[rev-vdW-DF2] Sn2Ge2SSe3 (Pm): volume = 25 Å³ per atom
[PET-OMat-S (machine-learned potential)] Ni₃WO₆ (R3): volume = 11 Å³ per atom